Calculated properties

amorphous Ga2Ge2O7 on 4H-SiC by r2SCAN with hybrid band edges (remark: a learned potential made the glass; this method failed a lab check: barrier for electrons) → conduction band offset (insulator minus the semiconductor) -0.615 eV
largely disordered Ba3Cu/a-ZrO2 by r2SCAN (remark: a learned potential made the glass; this method failed its lab check) → WF_eff 3.431 eV
monolayer PtTe2 on 1T-TaS2 by r2SCAN+rVV10 → rigid work of separation 0.328 J m-2, equilibrium interlayer distance d_eq 3.306 angstrom, WF of the contact 5.205 eV, vacuum level shift on adding the 2D layer -0.445 eV
FeGa3(101) (P4_2/mnm) deposited on LiO(10-12) (P6_3/mmc) by r2SCAN+rVV10 with HSE06 band edges → barrier height for holes going from the film to the substrate 2.09 eV, barrier height for electrons going from the substrate to the film -1.35 eV
Ag(001) on a rutile-structured MgF2(100) substrate by r2SCAN+rVV10 (remark: this method failed a lab check: a work of adhesion's change between two substrates) → ideal work of separation 0.34 J m-2, W_ad (capped at 2γ_metal) 0.34 J m-2, Young contact angle θ_Y 138 degrees
GaN(11-20) (P6_3mc) with a ZrMo2(100) (Fd-3m) overlayer by r2SCAN+rVV10 → minimum distance across the interface d_min 2.02 angstrom, interfacial dipole shift -0.91 eV
crystalline W3TaC4/a-Al2O3, with 4.5 interfacial O atoms per nm² by r2SCAN (remark: a learned potential made the glass) → vacuum work function of the electrode cleaved from the insulator 5.205 eV
WS2(0001) (P6_3/mmc) with a Nb(110) (Im-3m) overlayer by r2SCAN+rVV10 → minimum distance across the interface d_min 2.49 angstrom, interfacial dipole shift 0.18 eV
NiSi(101)/Si(111) interface with interstitial Cl, 2D concentration of 1.95×10¹⁴ atoms per cm² by HSE06 (remark: another sort of site lies lower; a lone dopant may differ; an idealized interface; the same calculation in r2SCAN failed its lab check) → E_rel of an interstitial in bulk Si vs. the main interface site 2.28 eV, energy with respect to the main interfacial site when replacing silicon in the first atomic layer of NiSi -1.04 eV, relative energy of the interface interstitial (main interface site as zero) 0.00 eV, energy of an interstitial in bulk NiSi relative to the main interface site 4.64 eV
YC2 on AlN(0001) by r2SCAN → interface energy 1.77 J m-2
LiB3O5(100) (Pna2_1) deposited on MgMoN2(0001) (P6_3/mmc) by r2SCAN+rVV10 with HSE06 band edges → barrier height for holes going from the film to the substrate -6.10 eV, barrier height for electrons going from the substrate to the film 1.03 eV
Si0.1875Ge0.8125/Ge on Ge(110) by HSE06 + SOC → barrier height for electrons going from the first layer to the second layer 0.040 eV, barrier height for holes going from the first layer to the second layer -0.128 eV, calculated band gap E_g of the first layer 0.804 eV, calculated band gap E_g of the second layer 0.716 eV
a-Ba0.6Zr0.4O1.4 on GaN by r2SCAN with hybrid band edges (remark: a learned potential made the glass) → valence band offset (barrier for holes from the semiconductor into the insulator) 0.266 eV
CuZn(110) on NbB(010) (CrB structure) by r2SCAN+rVV10 → ideal work of separation 3.54 J m-2, W_ad (capped at 2γ_metal) 3.23 J m-2, Young contact angle θ_Y 0 degrees, interlayer distance at the interface 2.16 angstrom
NaScO2(10-14) (R-3m) with an InAs(110) (F-43m) overlayer by r2SCAN+rVV10 → ideal work of separation 0.40 J m-2, minimum distance across the interface d_min 2.18 angstrom, interfacial dipole shift 1.26 eV
single-layer PtTe2/Ag(110) interface by r2SCAN+rVV10 → rigid work of separation 0.961 J m-2, equilibrium interlayer distance d_eq 2.502 angstrom, WF of the contact 4.178 eV, vacuum level shift on adding the 2D layer 0.314 eV
Na2PtO2(011) (Immm) with a Sc2O2S(0001) (P6_3/mmc) overlayer by r2SCAN+rVV10 → ideal work of separation 0.63 J m-2, minimum distance across the interface d_min 2.08 angstrom, interfacial dipole shift 2.12 eV
MgS1−xSex (x = 0.875)/InAs1−xPx (x = 0.4375) heterojunction, strained to CdS0.4375Se0.5625 (110) by HSE06 + SOC (remark: this method failed a lab check: barrier for electrons) → barrier height for electrons going from the first layer to the second layer -1.020 eV
substitutional Pt on the Sc site at the Sc3Si5(11-20)/Si(001) interface, 2D concentration of 1.12×10¹⁴ atoms per cm² by HSE06 (remark: another sort of site lies lower; an idealized interface; the same calculation in r2SCAN failed its lab check) → energy with respect to the main interfacial site when replacing silicon in the first atomic layer of Sc3Si5 -0.60 eV, relative energy of the impurity substituting for Sc at the interface, referenced to the main interface site 0.00 eV, site energy when replacing scandium in the interior of Sc3Si5, with the main interface site taken as zero 1.01 eV
film of ScNi on N-terminated diamond(111) by r2SCAN → interface energy 1.21 J m-2
GaAs/AlAs0.3125P0.625Sb0.0625 on GaAs(110) by HSE06 + SOC → barrier height for electrons going from the first layer to the second layer -0.092 eV, barrier height for holes going from the first layer to the second layer 0.558 eV, calculated band gap E_g of the first layer 1.304 eV, calculated band gap E_g of the second layer 1.770 eV
Zr3Si2 on Cd2SeTe(001) by r2SCAN → interface energy -0.05 J m-2
film of Pt2Ge on 3C-SiC(110) by r2SCAN → interface energy 1.09 J m-2
film of YTe on AlSb(001) by r2SCAN with HSE06 band edges (remark: this method failed its lab check) → φ_Bn 0.94 eV, φ_Bp 0.63 eV